Computed values

an isolated pair of neutral Fe and Pb atoms, lowest electronic state found, relative to the separate atoms
functional: scalar-relativistic PBE0
remark: not checked against measurements
interaction energy (0.8 Å apart): 474.7 eV
interaction energy (0.9 Å apart): 295.1 eV

surface reaction SiF2I_ads → SiFI_ads + F_ads on CoSi(100), Co/Si termination
functional: rev-vdW-DF2
remark: this method missed its lab check; no saddle was found on the path
energy of the proposed path's top above the adsorbed reactant: 0.58 eV

dissociation of adsorbed CH3C(C)N into adsorbed CH3CC and N on Mo(321)
functional: optB88-vdW//rev-vdW-DF2
remark: not checked against measurements
reaction energy (each species adsorbed separately): -0.77 eV

α-quartz silicon dioxide, substitutional iron impurity at the silicon site, charge 0, spin 2, about C2 symmetry, nucleus: Si with 4 O at 1.60 to 1.62 Å, 3.2 Å from the atom with the most spin, mean of 2 alike
functional: r2SCAN on HSE06 geometries
remark: the isotropic part lacks core polarization
isotropic ²⁹Si hyperfine coupling a: -9.51 MHz
axial ²⁹Si hyperfine coupling b (A∥ = a + 2b): -1.04 MHz

gaseous BiI2, name: bismuth diiodide
functional: ωB97M-V//ωB97X-D3(BJ)
remark: not checked against measurements; probably a little low, as the bonds to iodine come out too short
vertical electron affinity: 2.20 eV
anion vertical detachment energy: 3.58 eV

the aqueous equilibrium [TiCl(H2O)5]²⁺ + Cl⁻ ⇌ [TiCl2(H2O)4]⁺ + H2O
functional: r2SCAN-D4/SMD//B3LYP-D4 with 12 explicit outer waters
remark: the same calculation in ωB97M-V/SMD missed its lab check; the method's mean absolute error on like measurements is 1.9 log units
log10 of the binding constant at 25 °C: -0.2

D022 vanadium trialuminide
functional: rev-vdW-DF2
harmonic enthalpy of formation at 298 K: -0.277 eV/atom

tBuCOOH adsorbed on hydroxylated monoclinic ZrO2(-111), with 4.5 bridging OH per nm², coverage 0.75 per nm², reacted: split into C5H9O2 (on Zr) and H (on O), 1 O-H bond opened
functional: r2SCAN+rVV10
remark: not checked against measurements; other products may be lower
reactive adsorption energy from the gas (negative if exothermic): -1.91 eV

reaction of NH3 with In(OH)2(H2O)–OIn(OH)2(H2O) (model compound for In2O3) that cleaves the In–O linkage in aqueous solution, 3 additional explicit H₂O, etchant at 1 mol L⁻¹, path starting with binding of the new group at the metal center
functional: ωB97M-V/SMD//B3LYP-D4
remark: this method missed its lab check; includes the metal's uptake of water; the metal may hold too few waters; forms with a further bridge, which can be much lower, were left out
electronic energy of the reactant complex relative to the separated reactants: -115.0 kJ/mol
electronic energy of the first transition state relative to the separated reactants (In-N forms): -89.0 kJ/mol
electronic energy of the intermediate relative to the separated reactants (with the bond whole and a new group other than water on the metal): -145.7 kJ/mol
electronic energy of the second transition state relative to the separated reactants (In-O breaks): -106.4 kJ/mol
electronic energy of the product complex relative to the separated reactants: -110.5 kJ/mol

(Y, V)-codoped t-ZrO2 (P42/nmc) with dopants on 3.12% and 3.12% of cation sites, respectively, fully relaxed, single Zr30YVO64 SQS
functional: r2SCAN+rVV10
effective coordination number of O: 3.2
mean bond length of O: 2.129 Å

hexagonal vanadium aluminum carbide (space group P63/mmc, #194), interstitial ruthenium (Ru_i) diffusion
functional: PBEsol on r2SCAN geometries
remark: not checked against measurements
migration barrier (within the (001) plane): 0.41 eV
upper bound on the migration barrier (in all three dimensions): 6.08 eV
solution energy at the highest saddle (against bulk Ru): 3.48 eV

a-InGaZnO4 at a low density of 5.24 g/cm³, Ga atom (bonded to 4 O; 2.71 Å from the defect) at interstitial H (charge -1; as a hydroxyl; nearest metals Ga at 2.5 Å, Ga at 2.7 Å, In at 2.7 Å, Ga at 3.3 Å and Zn at 3.3 Å)
functional: r²SCAN
remark: not checked against measurements; a learned potential made the glass; metals trap two of the electrons, and in HSE06 such forms are almost never as stable as charge +1; includes a lasting rearrangement of the glass; without the cell's charged background, about 0.2 eV higher per unit of positive charge; with the core hole its sign may differ
initial-state Ga 1s binding-energy shift (relative to its element's mean in the defect-free film): -0.09 eV
initial-state Ga 1s binding-energy shift (relative to the same atom without the defect): -0.05 eV

monoclinic hafnia, substitutional rhenium impurity at the hafnium site, net magnetization 3 μB (q = 0), 2 μB (q = -1)
functional: HSE
remark: the host also self-traps holes; such values missed their lab check
emission width at 0 K (hole capture at charge -1): 0.52 eV

reaction Ti(CH3CH(CH3)O)3(CH3C(CH3)O)* → Ti(CH3CH(CH3)O)3* + CH3C(CH3)O* on Si-terminated C49-TiSi2(021) (axes a < c < b)
functional: rev-vdW-DF2
remark: this method puts whole depositions too far uphill; the surface itself rearranges
reaction energy (each species adsorbed separately): 0.15 eV

4H-silicon carbide, substitutional oxygen impurity at the carbon site, 4H structure, neutral off-center O_C(h) at 1 × 10²⁰ cm⁻³
functional: r2SCAN + T-matrix and Boltzmann transport
remark: this method missed its lab check; rough, as a distortion around the defect is nearly unstable
mean phonon-defect scattering rate from the mass change alone (2 THz): 0.0014 ns⁻¹
mean phonon-defect scattering rate from the mass change alone (3 THz): 0.0073 ns⁻¹
mean phonon-defect scattering rate from the mass change alone (4 THz): 0.024 ns⁻¹
mean phonon-defect scattering rate from the mass change alone (6 THz): 0.13 ns⁻¹
mean phonon-defect scattering rate from the mass change alone (8 THz): 0.69 ns⁻¹
mean phonon-defect scattering rate from the mass change alone (12 THz): 0.82 ns⁻¹

non-bridging O bonded to one Hf near the a-HfO2/1L MoS2 interface, 2.0 Å deep in a-HfO2, measured from interface 1
functional: HSE06+D3(BJ)
remark: one site in one model; this method missed its lab check
isotropic O-17 hyperfine coupling of the atom with the most spin (charge state 0): -49.8 MHz